r2SCAN+rVV10 predicts that a surface W atom (bonded to H and 10 W, and to C and Mo of the adsorbate; 0.1 Å above the adsorbate-free surface's top heavy atom) beside intact adsorbed Mo(C6H6)2 on bare W(110) (coverage 0.88 per nm²) (remark: partly dissociated, with a bond stretched by over 18%) has a bond length W-H of 2.09 Å, a shortest bond length W-W of 2.74 Å, a longest bond length W-W of 3.22 Å, a bond length W-C (to the adsorbate) of 2.45 Å and a bond length W-Mo (to the adsorbate) of 3.00 Å.